Simulation summary

HSE06 run on LaSeO3H (space group P2_1/m, no. 11) finished: mean bond length between the H site and its 2 nearest neighbours = 2.344 Å